* saddle point for the gas-phase WBr3F2 + HF → WBr2F3 + HBr protonolysis reaction, doublet path: ωB97X-D3(BJ) magnitude of the imaginary frequency 638 cm-1, total Hirshfeld charge on the first reactant's atoms 0.07 e, net spin population on the first reactant's atoms 0.96
* transition state of the gas-phase ligand exchange Ni(acac)2 + Al(CH3)3 → Ni(acac)(CH3) + Al(acac)(CH3)2, triplet path, step 2 of 2; acac: acetylacetonate: ωB97X-D3(BJ) magnitude of the imaginary frequency 142 cm-1, Ni-Al distance (additional bond between the two reactants) 2.62 Å, Ni-Al Mayer bond order (additional bond between the two reactants) 0.14, O-Al distance (additional bond between the two reactants) 2.09 Å, O-Al Mayer bond order (additional bond between the two reactants) 0.35, total Hirshfeld charge on the first reactant's atoms 0.22 e
* transition state of the gas-phase reaction MoCp2 + Si(NH2)(OSiH3)3 → MoH(NHSi(OSiH3)3)Cp2, triplet path; second reactant: a molecular model of an amino group on oxide; surface modeled: silicon oxynitride: ωB97X-D3(BJ) magnitude of the imaginary frequency 1277 cm-1, total Hirshfeld charge on the first reactant's atoms 0.18 e, net spin population on the first reactant's atoms 1.87
* transition state of the gas-phase protolysis MoHCp(CO)3 + HI → MoHI(CO)3 + CpH, singlet path: ωB97X-D3(BJ) magnitude of the imaginary frequency 66 cm-1, Mo-H distance (additional bond between the two reactants) 2.12 Å, Mo-H Mayer bond order (additional bond between the two reactants) 0.15, total Hirshfeld charge on the first reactant's atoms 0.53 e
* the transition state of the gas-phase ligand exchange Nb(CH3)3Cl2 + SiH3N(CH3)2 → Nb(N(CH3)2)(CH3)3Cl + SiH3Cl, singlet path: ωB97X-D3(BJ) magnitude of the imaginary frequency 115 cm-1, total Hirshfeld charge on the first reactant's atoms 0.00 e
* the transition state of the gas-phase protolysis TiCl3F + HCl → TiCl4 + HF, singlet path: ωB97X-D3(BJ) magnitude of the imaginary frequency 531 cm-1, total Hirshfeld charge on the first reactant's atoms -0.02 e
* saddle point for the gas-phase SnH(CH3)3 + H2 → SnH2(CH3)2 + CH4 protonolysis reaction, singlet path: ωB97X-D3(BJ) magnitude of the imaginary frequency 1871 cm-1, Sn-H distance (additional bond between the two reactants) 1.94 Å, Sn-H Mayer bond order (additional bond between the two reactants) 0.25, total Hirshfeld charge on the first reactant's atoms 0.13 e
* TS of the oxidative addition Pt(CH3)2(CO)2(g) + HI(g) → PtH(CH3)2I(CO)2(g), singlet path: ωB97X-D3(BJ) magnitude of the imaginary frequency 381 cm-1, total Hirshfeld charge on the first reactant's atoms 0.14 e
* transition state of the gas-phase ligand exchange NiCp(NO) + AlH3 → NiH(NO) + AlH2Cp, singlet path, step 1 of 2: ωB97X-D3(BJ) (remark: spin-contaminated) magnitude of the imaginary frequency 109 cm-1, Ni-Al distance (additional bond between the two reactants) 2.80 Å, Ni-Al Mayer bond order (additional bond between the two reactants) 0.14, total Hirshfeld charge on the first reactant's atoms 0.20 e, magnitude of the net spin population on the first reactant's atoms 0.01
* transition state of the gas-phase ligand exchange Cu(hfac)(cod) + BH3 → CuH(cod) + BH2OC(CF3)(CHC(CF3)(O)), singlet path, step 2 of 2; cod: 1,5-cyclooctadiene, hfac: hexafluoroacetylacetonate: ωB97X-D3(BJ) magnitude of the imaginary frequency 104 cm-1, total Hirshfeld charge on the first reactant's atoms 0.22 e
* activated complex in the gas-phase protolytic reaction ZrCl4 + HN(CH3)2 → Zr(N(CH3)2)Cl3 + HCl, singlet path: ωB97X-D3(BJ) magnitude of the imaginary frequency 48 cm-1, total Hirshfeld charge on the first reactant's atoms -0.09 e
* transition state of the gas-phase abstraction Cu(dmap)2 + OH → Cu(CH3N(CH3)CH2C(CH3)O)(dmap) + H2O, singlet path; dmap: 1-dimethylamino-2-propoxide: ωB97X-D3(BJ) (remark: spin-contaminated) magnitude of the imaginary frequency 526 cm-1, Cu-O distance (additional bond between the two reactants) 2.04 Å, Cu-O Mayer bond order (additional bond between the two reactants) 0.50, O-O distance (additional bond between the two reactants) 2.64 Å, O-O Mayer bond order (additional bond between the two reactants) 0.14, total Hirshfeld charge on the first reactant's atoms 0.28 e
* transition state of the gas-phase abstraction Ru(cymene)(tmm) + F → Ru(cyclo[C(CH(CH3)2)CHCHC(CH2)CHCH])(tmm) + HF, doublet path; cymene: p-cymene, tmm: trimethylenemethane: ωB97X-D3(BJ) magnitude of the imaginary frequency 1257 cm-1, Ru-F distance (additional bond between the two reactants) 2.70 Å, Ru-F Mayer bond order (additional bond between the two reactants) 0.19, total Hirshfeld charge on the first reactant's atoms 0.33 e, net spin population on the first reactant's atoms 0.92
* transition state for gas-phase ligand exchange between ZnCl2 and SiH2I2 to give ZnClI and SiH2ClI, singlet path: ωB97X-D3(BJ) magnitude of the imaginary frequency 118 cm-1, total Hirshfeld charge on the first reactant's atoms 0.01 e
* transition state for gas-phase ligand exchange between ReCl5 and Zn(C2H5)2 to give Re(C2H5)Cl4 and Zn(C2H5)Cl, triplet path: ωB97X-V magnitude of the imaginary frequency 59 cm-1, total Hirshfeld charge on the first reactant's atoms 0.07 e, net spin population on the first reactant's atoms 1.99
* the transition state of the gas-phase reaction Ru(dmpd)2 + Si(OH)(NH2)3 → Ru(OSi(NH2)3)(dmpd) + Hdmpd, singlet path; second reactant: a molecular model of a silanol on nitride; surface modeled: silicon nitride; Hdmpd: 2,4-dimethyl-1,3-pentadiene, dmpd: 2,4-dimethylpentadienyl: ωB97X-D3(BJ) magnitude of the imaginary frequency 1332 cm-1, total Hirshfeld charge on the first reactant's atoms 0.11 e